Within PBE, Pb6SSe2Te3 (space group C2/m) (remark: doubtful) is found to have an electron band mass of 0.14 mₑ.